First-principles data

formula, symmetry, functional, remark, formation energy from the elements [eV/atom]
Hf₅Fe₄Cu, #123, HSE06, -, 0.07
Fe₃Pd₄, #12, PBEsol, -, -0.02
BaSrPt₂O₆, #156, r2SCAN, -, -1.71
In₂Ga₂Al₃Sb₇, #160, LDA, doubtful: it includes the strain energy of another functional's geometry, -0.12
Sc₂LiGa₂, #127, r2SCAN, -, -0.51
SnCN₂, #166, RPA@r²SCAN, -, 0.37
PdAu4Ag, F-43m, LDA, -, 0.23
Al₇NSb₆, #119, HSE06, -, -0.19
Pt3AuSn8, R-3, PBEsol, -, -0.34
InY₂Pd₃, #123, PBEsol, -, -0.76
CaRuIn, Pnma, MACE-MPA-0 (machine-learned potential), -, -0.07
Fr₉SbP₂, #71, HSE06, -, -0.09
MgZn₅SeTe₅, #156, HSE06, doubtful: it includes the strain energy of another functional's geometry, -0.74
MoW₃Te₈, #8, HSE06+D3(BJ), doubtful: it includes the strain energy of another functional's geometry, -0.15
Fr₄ZnP₂, #166, r²SCAN+SOC, -, -0.46
MgZnSi2O6, P3m1, RPA@r²SCAN, -, -2.24